Computed values

single gas-phase pair of neutral Y and Nb atoms, lowest-lying state found, central collision (b = 0), energy in the centre-of-mass frame by scalar-relativistic MP2 (remark: not checked against measurements) → distance of closest approach r0 at E = 30 eV 1.399 Å, distance of closest approach r0 at E = 100 eV 1.147 Å, distance of closest approach r0 at E = 300 eV 0.908 Å, distance of closest approach r0 at E = 1000 eV 0.652 Å, distance of closest approach r0 at E = 3000 eV 0.4662 Å
a-HfO₂ with an areal fluorine density of 6.7×10¹⁴ cm⁻², reaction Hf(Me2amd)3* + F* → Hf vacancy + HfF(Me2amd)3(g) (Me2amd = N,N'-dimethylacetamidinate) at a top Hf atom (originally bonded to 5 F and 1 O), 1.19 nm² surface cell by HSE06-D3(BJ)//r2SCAN+rVV10 (remark: not checked against measurements; a state may be metastable; crowded by its periodic images; one patch of a glass that a learned potential made; the surface is metastable, as it has a lower form) → desorption energy (E_des) of the etch product 5.13 eV
F-decorated Σ13(510)/[001] STGB in bcc-Mo, GB solute coverage = 1.32 atoms nm⁻² by RPBE (remark: the same calculation in r2SCAN missed its lab check) → impurity segregation energy at its preferred segregation site, relative to its preferred site in bulk molybdenum (negative if bound) -2.70 eV
cubic Sc₂O₃, Al at an interstitial site (Alᵢ) by r2SCAN with HSE06 band edges (remark: a lower state may be missing; such peaks were too low in GaN) → peak emission energy Eem for hole capture at charge 0 (if radiative) 3.70 eV
Si(001) with an overlayer of SiO₂ (model 3), Si atom (bonded to 3 O at 1.63 to 1.65 Å and 1 Si at 2.40 Å; 1.5 Å from the defect's centre; 1.3 Å into the amorphous SiO2 from the interface) at an O vacancy (charge 0; 2.7 Å into the amorphous SiO2 from the interface) in a stack by PBEsol ΔSCF on HSE06 geometries (remark: atoms' shifts narrowly missed their lab check; one small model of the interface; the frozen core made Si's shifts 12% too large in test molecules) → Si 2p BE shift vs. the same atom without the defect -0.60 eV, Si 2p binding-energy shift excluding final-state screening, vs. the same atom with no defect -0.18 eV, core-hole screening contribution to the Si 2p shift with respect to the same atom in the absence of the defect -0.42 eV
bare Cu(111), reaction C6H9* + H2 → hexyne + H* at a full inhibitor layer of 3-hexyne (bound by hexyne → C6H9* + ½ H2; 2.7 per nm²), 1.48 nm² cell by optB88-vdW//r2SCAN+rVV10 (remark: r2SCAN+rVV10 missed its lab check on layers' densities and losses; a higher saddle may lie on the way) → activation barrier from the adsorbed state 0.91 eV, energy of the transition state with respect to the separated reactants 0.83 eV
gaseous SnHI2, name: hydridodiiodotin by r2SCAN-D4//ωB97X-D3(BJ) (remark: not checked against measurements) → first vertical ionization energy 8.21 eV, adiabatic ionization energy (AIE) 7.68 eV, adiabatic electron affinity Eea 3.23 eV
MgF2(110), reaction Mg* + 2 F* + 2 Ga(NMe2)3(g) → Mg vacancy + Mg(NMe2)2(g) + 2 GaF(NMe2)2(g) at a top Mg atom (originally bonded to 5 F), 1.58 nm² cell by HSE06-D3(BJ)//r2SCAN+rVV10 (remark: r2SCAN+rVV10 missed its lab check on which materials etch) → ΔE_overall per atom removed 7.36 eV
chlorinated α-Al2O3(0001), with 5.1 terminal Cl and 5.1 bridging OH per nm², etch step *AlCl + *O + HF(g) + H2O(g) → *AlCl-F + *O-H + H2O(g) (HF splitting its H-F bond over AlCl and O, with H2O as the proton's relay), 1.37 nm² cell by RPBE//r2SCAN+rVV10 (remark: not checked against measurements) → co-adsorption energy of the two reactant molecules (negative if bound) -0.33 eV, overall reaction energy (isolated reactants to isolated products) 0.02 eV, energy change on forming the adsorbed products from the separated reactants -0.37 eV, desorption energy E_des of the volatile product 0.38 eV
orthorhombic YF3 [Pnma], Sn on Y's site by hybrid DFT (HSE06) (remark: this method missed its lab check) → highest stable defect charge state 1 e
dicobalt hexacarbonyl tert-butylacetylene adsorbed on fluorinated β-Ga2O3(010), with 2.9 terminal F and 8.7 bridging F per nm², adsorbed without dissociation, 0.73/nm² by rev-vdW-DF2//r2SCAN+rVV10 (remark: not checked against measurements; the surface is metastable, as it has a lower form) → binding energy to the surface (negative if bound) -1.02 eV
ordered Hf₀.₅Zr₀.₅O₂ [Pc], Fe substitutional on Hf (FeHf), polar orthorhombic phase, Hf and Zr in alternate (001) planes, charge +2, spin 2, about C1 symmetry, nucleus: Zr with 7 O at 2.01 to 2.35 Å, 3.28 Å from the atom with the most spin by r2SCAN on HSE06 geometries (remark: hardly checked against measurements for such a metal; a lower, rearranged state exists; the ground state is unsure; the isotropic part lacks core polarization; in a test radical the isotropic part was over 25% off the all-electron value) → ⁹¹Zr anisotropic hyperfine coupling constant b (A∥ = a + 2b) -0.69 MHz
Ru(0001) (clean surface), (tert-butylimido)tris(dimethylamido)tantalum adsorbed on a full inhibitor layer of aniline (bound by aniline → C6H6N* + ½ H2; 1.9 per nm²), lateral cell area 1.57 nm², under 10 Pa of gas by transition-state theory on r2SCAN+rVV10 (remark: not checked against measurements; with estimated vibrations) → lg θeq for molecular adsorption at 250 °C, with no reactions considered -5.7
0°-aligned MoSe₂ bilayer undergoing interlayer slip from AbA-BcB to AbA-CaC stacking, 2 GPa pressure applied perpendicular to the layers, first letter is the lowest site, anion sites in capitals by optB86b-vdW (remark: not checked against measurements; sensitive to the choice of valence shells) → interlayer slip barrier 30.17 meV per unit cell, sliding energy barrier per unit area 3.216 meV Å⁻², maximum interlayer shear stress 852 MPa
rutile SnO₂ [P4₂/mnm], H at an interstitial site (Hᵢ), net charge +1 per defect, number density 1 x 10^20/cm^3, scattering by free charge carriers excluded by r2SCAN + T-matrix and Boltzmann transport (remark: this method missed its lab check on dopants that give free carriers; the defect's scattering is probably a little low) → average rate of phonon scattering by defects at 1.5 THz 0.27 ns⁻¹, average rate of phonon scattering by defects at 2 THz 1.0 ns⁻¹, average rate of phonon scattering by defects at 3 THz 13 ns⁻¹, average rate of phonon scattering by defects at 4 THz 22 ns⁻¹, average rate of phonon scattering by defects at 6 THz 30 ns⁻¹, average rate of phonon scattering by defects at 8 THz 42 ns⁻¹
Al₂O₃ on InGaZnO₄ (both amorphous), O atom (bonded to 3 Al at 1.76 to 1.89 Å; 2.7 Å from the defect's centre; 2.4 Å into the amorphous Al2O3 from the interface) at an O vacancy (charge +2; 2.0 Å into the amorphous Al2O3 from the interface) in a stack by hybrid DFT (HSE06) (remark: one small model of the interface; includes a wider rearrangement of the stack) → ground-state IAO charge of O -0.90 e
CCCCC(ads) → CCC(ads) + C2(ads) on NbSi₂(10-12) with Si termination by r2SCAN+rVV10//rev-vdW-DF2 (remark: not checked against measurements; the surface itself rearranges) → ΔEr (each adsorbed species calculated separately) -0.41 eV
a free-standing (100) film of 6 cation layers cut from body-centred tetragonal (P42/mnm) AlN, indexed on a 5.3 × 5.3 × 3.1 Å cell, bare by LDA on r2SCAN+rVV10 geometries (remark: not checked against measurements) → surface energy γ (mean of both faces) 1.78 J/m^2, ΔE vs. bulk WZ (P63mc) 383.7 meV per cation, energy of the crystal that it was cut from relative to the bulk wurtzite (P63mc) phase 81.2 meV per cation, vacuum-level difference ΔE_vac between the two sides (absolute value) 0.00 eV
gaseous RuCpMe, name: (cyclopentadienyl)(methyl)ruthenium by ωB97M-V//ωB97X-D3(BJ) → proportion of Ru 4d character in the vertically ionised molecular orbital 77 %, proportion of C 2p character in the vertically ionised molecular orbital 20 %, root-mean-square orbital radius r_rms of the electron removed by vertical ionization 1.4 Å
TiO₂ in its rutile form, (101) film at +0.5% biaxial strain, space group P1, the ideal rutile cell's axes by PBEsol on r2SCAN+rVV10 geometries (remark: this method missed its lab check; its symmetry isn't settled) → a-axis high-frequency permittivity ε∞ 7.35, high-frequency relative permittivity ε∞ in the b direction 7.36, optical-frequency dielectric constant for E ∥ c 8.88
adsorbed Co monomer on fully H-capped Si(111) (one H per topmost Si) by r2SCAN+rVV10 (remark: this method missed its lab check on barriers; the adatom is metastable, as it's lower once it enters or rearranges the surface; it may sink or react before it hops; it lies within the top layers, so is no ordinary adatom) → Ed (hopping, easiest direction) 0.950 eV
single gas-phase pair of neutral Pd and Te atoms, lowest-lying state found, central collision (b = 0), energy in the centre-of-mass frame by scalar-relativistic Hartree-Fock (remark: not checked against measurements) → distance of closest approach r0 at E = 1 eV 2.056 Å, distance of closest approach r0 at E = 3 eV 1.943 Å, distance of closest approach r0 at E = 10 eV 1.729 Å, distance of closest approach r0 at E = 30 eV 1.500 Å, distance of closest approach r0 at E = 100 eV 1.231 Å, distance of closest approach r0 at E = 300 eV 0.980 Å
loss of F⁻ from gaseous WSF₂⁻ to give WSF by ωB97M-V//ωB97X-D3(BJ) (remark: not checked against measurements) → dissociation energy D_0 4.50 eV
amorphous InGaZnO4, In atom (bonded to 5 O; to 6 O without the defect; 2.44 Å from the defect) at an O vacancy (charge 0; the missing O was bonded to 2 In and 2 Zn; nearest metals In at 1.4 Å, Zn at 1.8 Å, In at 2.4 Å, Zn at 2.8 Å and In at 3.8 Å) by DFT (r2SCAN) (remark: not checked against measurements; a learned potential made the glass; with the core hole its sign may differ) → initial-state In 1s core-level binding energy shift relative to the In average in the defect-free film -0.13 eV, initial-state contribution to the In 1s binding energy shift, referenced to the same atom with no defect present 0.45 eV